1. an O vacancy near the interface of monoclinic ZrO2(001) on amorphous SiO2, 1.5 Å into the monoclinic ZrO2 from interface 1, at a site bonded to 3 Zr: DFT (r2SCAN) (remark: one site in one model; one charge is only metastable; the same calculation in HSE06 missed its lab check) defect level (0/-1) measured from the valence band edge of monoclinic ZrO2 4.17 eV, defect level (-1/-2) measured from the valence band edge of monoclinic ZrO2 4.67 eV